Calculated properties

At the r2SCAN meta-GGA level, Ti₈Mo₃Rh₅ (Pm3̄m, no. 221) shows a formation energy from the elements of -0.67 eV atom⁻¹.
At the r2SCAN+rVV10 level, FeSi-type RuSi (P2₁3, no. 198) shows a formation energy from the elements of -0.67 eV atom⁻¹. In the lab, RuSi (phase not stated) shows a formation enthalpy of -67 kJ/mol (298 K).
At the r2SCAN+rVV10 level, Pb₂SiO₃Cl₂ (I4/m, no. 87) shows a formation energy from the elements of -2.03 eV atom⁻¹.
According to r2SCAN meta-GGA, NbNiBe₄ (Cmmm, no. 65) has a formation energy from the elements of -0.27 eV atom⁻¹.
According to r2SCAN meta-GGA, LuTa₃B₈ (P6/mmm, no. 191) has a formation energy from the elements of -0.77 eV atom⁻¹.
According to r2SCAN meta-GGA, Heusler Pd₂MnGe (Fm3̄m, no. 225) has a formation energy from the elements of -0.42 eV atom⁻¹.
According to HSEsol, Mg₄Te₃S (I4̄2m, no. 121) has a formation energy from the elements of -1.13 eV atom⁻¹.
At the r2SCAN+rVV10 level, Hf₅Ge₃B (P6₃/mcm, no. 193) shows a formation energy from the elements of -0.83 eV atom⁻¹.